Crystal & System & Functional & Remark & Result \\
\hline
amorphous SiO2 slab bearing 4.1 OH per square nanometer of surface & band of the Si-O stretch of O bonded to two Si (mixed with the O-Si stretch of SiH3 bonded to O; umbrella of SiH3 bonded to O; one mode per cell) at the reacting site before the step O-H* + O-SiH3* → (O)2SiH2* + H2 (earlier: SiH3(NiPr2) binds at O-H and loses NiPr2 as HNiPr2), 1.5 nm² supercell & rev-vdW-DF2 & one small patch, and a learned potential made the glass & mean internuclear distance r of the bonds taking part in the stretch 1.642 angstrom \\
otherwise H-covered Si(001)-2×1 & band of the Si-Cl stretch of Cl bonded to Si (mixed with the motion of the slab's own bonds; one mode per cell) at the reacting site before the step Cl* + H* → HCl(g) (with both atoms from the first of two neighbouring top atoms that aren't dimerised (SiH-Cl and SiH-H); each site atom also has an outer H), 2.4 nm² cell & r2SCAN+rVV10 & - & mean internuclear distance r of the bonds taking part in the stretch 2.072 angstrom; Cartesian spring constant between the bonded atoms along the internuclear axis 13.7 eV/Å² \\